DFT results

A nitrogen–germanium defect pair (N(O)–Ge(In)) in bixbyite In2O3 in Ia-3 (charge +1, spin 1/2, on the In site with 6 O at a mean 2.18 Å, about C1 symmetry, nucleus: In with 5 O at 2.10 to 2.26 Å and 1 N at 2.50 Å, 2.5 Å from the atom with the most spin) was studied in HSE06 (remark: this charge is never the stable one; the isotropic part lacks core polarization), where its ¹¹⁵In HFC tensor principal value closest to zero equals -170 MHz, its intermediate-magnitude principal value of the ¹¹⁵In hyperfine tensor equals -207 MHz and its ¹¹⁵In HFC tensor principal value of greatest magnitude equals -210 MHz.